Computed values

When the initial uptake of tricarbonyl(trimethylenemethane)ruthenium after the inhibitor 3-hexyne (100 Pa; a layer with a one-molecule gap in each cell wherever it stays) on bare Ru(0001) versus methylated amorphous SiO<sub>2</sub> (a model of SiOCH), with 2.8 Si-CH<sub>3</sub> and 1.4 OH per nm² (partial pressure of the precursor: 10 Pa) is calculated with transition-state theory on r2SCAN+rVV10 (no better than guessing on published processes) (remark: this method missed its lab check on sticking probabilities; first steps on ideal surfaces, not a film's selectivity; one patch of a glass that a learned potential made; the limits are for a further step that takes 1 s or no time; the slab may have a lower form; this approach missed its lab check on selectivity; uptake on Ru(0001) is rough; uptake on SiOCH may be too low), the lower estimate of log10 of the relative uptake rate, Ru(0001) vs. SiOCH, at T = 250 °C is -1.2, the lower estimate of log10 of the relative uptake rate, Ru(0001) vs. SiOCH, at T = 350 °C is -1.0, the upper limit of log10(R_Ru(0001)/R_SiOCH) for uptake at 250 °C is 0.2 and the upper limit of log10(R_Ru(0001)/R_SiOCH) for uptake at 350 °C is 2.3.